r2SCAN+rVV10 run on BaLaIr (space group P-3m1) finished: wavelength at the reflectance minimum = 620 nm, R at the reflectance dip = 21 %
r2SCAN run on ordered Zr0.5Ti0.5Rh2Zn (space group P4/mmm) finished: wavelength at the reflectance minimum = 540 nm, R at the reflectance dip = 36 %
r2SCAN run on Mg2HfZr3N6 (space group C2/m) finished: wavelength at the reflectance minimum = 580 nm, R at the reflectance dip = 7 %
r2SCAN run on MgNiRh2 (space group I-4m2) finished: wavelength at the reflectance minimum = 630 nm, R at the reflectance dip = 65 %
r2SCAN run on Y8P3NS4 (space group R-3m) finished: wavelength at the reflectance minimum = 590 nm, R at the reflectance dip = 7 %
r2SCAN run on Ba2Zn3InAl4 (space group P-4m2) finished: wavelength at the reflectance minimum = 520 nm, R at the reflectance dip = 53 %
r2SCAN+U+rVV10 run on CuRuO4 (space group I41/a) finished: wavelength at the reflectance minimum = 440 nm, R at the reflectance dip = 27 %
r2SCAN run on Hf4PdAg (space group P4/mmm) finished: wavelength at the reflectance minimum = 610 nm, R at the reflectance dip = 51 %
r2SCAN+rVV10 run on BaIn3Bi (space group I4mm) finished: wavelength at the reflectance minimum = 470 nm, R at the reflectance dip = 58 %
r2SCAN run on YMgAu4 (space group C2/m) finished: wavelength at the reflectance minimum = 720 nm, R at the reflectance dip = 55 %
r2SCAN run on Ca3Ta3WN8 (space group R-3m) finished: wavelength at the reflectance minimum = 680 nm, R at the reflectance dip = 13 %
r2SCAN run on LaRhS (space group P-6m2) finished: wavelength at the reflectance minimum = 400 nm, R at the reflectance dip = 36 %